With r2SCAN meta-GGA, we obtain for AlGa2PAs2 [I-4m2] (+1% strain applied along the [100] axis) (remark: without LO-TO splitting) a highest optical phonon frequency at Γ of 392 cm⁻¹.
With HSE06 hybrid DFT, we obtain for ordered Sc0.5Ga0.5N [P2/m] ((100)-plane biaxial strain: +2.4%) (remark: without LO-TO splitting) a highest optical phonon frequency at Γ of 718 cm⁻¹.
With r2SCAN meta-GGA, we obtain for Au4Ga3 [I4/mmm] (remark: without LO-TO splitting) a highest optical phonon frequency at Γ of 233 cm⁻¹.
Calculations on Y3H3I2ClBr3 [Cm] (fixed Ac3H3I2ClBr3 cell) with rVV10 (remark: without LO-TO splitting) yield a highest optical phonon frequency at Γ of 1067 cm⁻¹.
With r2SCAN meta-GGA, we obtain for Mg7S2Se3Te2 [R3m] ((0001)-plane biaxial strain: +1%) (remark: without LO-TO splitting) a highest optical phonon frequency at Γ of 386 cm⁻¹.
With PET-OMat-S (machine-learned potential), we obtain for hcp iron [P63/mmc] ((11-20)-plane biaxial strain: +0.75%) (remark: without LO-TO splitting) a highest optical phonon frequency at Γ of 266 cm⁻¹.
Calculations on L21 ZrPd2In with DFT-LDA (remark: without LO-TO splitting) yield a highest optical phonon frequency at Γ of 172 cm⁻¹.
Calculations on Zn2Sn2S3Se [R3m] with PET-OMAD-S (machine-learned potential) (remark: without LO-TO splitting) yield a highest optical phonon frequency at Γ of 287 cm⁻¹.
With GGA-PBEsol, we obtain for Sr2H3Br [P-3m1] (remark: without LO-TO splitting) a highest optical phonon frequency at Γ of 998 cm⁻¹.
Calculations on ZnHgSTe [Pmm2] with Stillinger-Weber (force field) (remark: without LO-TO splitting) yield a highest optical phonon frequency at Γ of 430 cm⁻¹.
With GGA-PBEsol, we obtain for Cs3RbLi2P2 [Pm] (-3% strain applied along the [100] axis) (remark: without LO-TO splitting) a highest optical phonon frequency at Γ of 506 cm⁻¹.
With PET-OMat-S (machine-learned potential), we obtain for MoRh [P2/m] (remark: without LO-TO splitting) a highest optical phonon frequency at Γ of 231 cm⁻¹.